DFT results

Calculations on ThCaGe3 [P-4m2] (pair: Ca Th) with PET-MAD, in a cluster expansion on structures that the potential relaxed and DFT didn't yield an anti-site defect concentration at T = 1000 K (MLIP-trained CE) of 0.0 % and an ordering energy from an MLIP-based cluster expansion of 118 meV atom⁻¹.